First-principles data

DFT-PBEsol predicts that WSb2 (space group C2/m) (on the lattice of NbSb2) has a DOS near EF (about ±0.4 eV) of 0.506 states/eV per atom.

r2SCAN+SOC predicts that B2Mo5Si (space group I4/mcm, tetragonal) (+2.4% equibiaxial strain in (001)) has a DOS near EF (about ±0.4 eV) of 0.607 states/eV per atom.

DFT-r2SCAN predicts that GaLi2Mn3O8 (space group R-3m, rhombohedral) (pressurized to 8 GPa) has a DOS near EF (about ±0.4 eV) of 0.181 states/eV per atom, an electron spin polarization in an energy window around EF of -86.49 % and a highest spin magnetic moment among all atomic sites of 2.539 Bohr magnetons.

r2SCAN+D3(BJ)-ATM+SOC gives CHf8Mo4N3 (space group P-3m1, trigonal) a DOS near EF (about ±0.4 eV) of 0.796 states/eV per atom.

PBE+D3(BJ) gives WTe2 (space group Pmn21) (-2% uniaxial strain along [010]) a DOS near EF (about ±0.4 eV) of 0.267 states/eV per atom, a strain energy per atom of 4.789 meV per atom and a tension-positive uniaxial stress of -3.006 GPa.

PBE+D3(BJ) gives MoNbReS8W (space group Pmm2, orthorhombic) (+2% biaxial strain in (010), no Poisson relaxation) a DOS near EF (about ±0.4 eV) of 0.344 states/eV per atom, a strain energy per atom of 9.294 meV per atom and an average in-plane stress (tensile positive) of 4.500 GPa.

DFT-PBE gives Ag8Cu7Al (space group P3m1) (+1.5% uniaxial strain along [11-20], other dimensions held) (remark: doubtful) a DOS near EF (about ±0.4 eV) of 0.293 states/eV per atom.

PBE+D3 gives B12C2Ga (space group R-3m, rhombohedral) (remark: doubtful: the average over energy may be far from the value at the Fermi level itself, and can even change the other way) a DOS near EF (about ±0.4 eV) of 0.126 states/eV per atom.